DFT results

HSE06 predicts that La<sub>2</sub>Ir<sub>3</sub>Ge [R-3m] (remark: without LO-TO splitting) has a top zone-centre optical mode of 221 1/cm. OFR2 predicts that InGa<sub>2</sub> [R-3m] has a V/N of 22.2 Å3/atom.